Simulation summary

* CoCr2Se4 (C2/m), (100) surface, ending in half a plane of Co over Se: r2SCAN surface energy 0.5 J/m²
* germanium triphosphide (GeP$_3$) (R$\bar{3}$m), (10$\bar{1}$1) slab, terminated by GeP over 2 P: r2SCAN surface energy 0.5 J/m²
* barium arsenide Ba$_3$As$_4$ (Fdd2), (100) slab, terminated by As over As and 3 Ba: r2SCAN+rVV10 surface energy 0.6 J/m²
* Ba2Ge (Pnma), (001) surface, ending in Ba over Ge: r2SCAN surface energy 0.4 J/m²
* SrPd$_3$Al$_2$ intermetallic (P6/mmm), (10$\bar{1}$0) slab, terminated by half a plane of SrPd over Al: r2SCAN surface energy 1.4 J/m²
* yttrium platinum silicide YPt$_2$Si$_2$ (P4/nmm), (100) slab, terminated by YPt$_2$Si$_2$ over YPt$_2$Si$_2$: r2SCAN surface energy 1.4 J/m²
* calcium molybdenum fluoride CaMoF$_6$ (R$\bar{3}$), (01$\bar{1}$2) slab, terminated by F over 2 F: r2SCAN+U surface energy 0.3 J/m²
* β-magnesium pyrovanadate, (010) slab, terminated by O over O, O and Mg$_2$V: r2SCAN surface energy 0.7 J/m²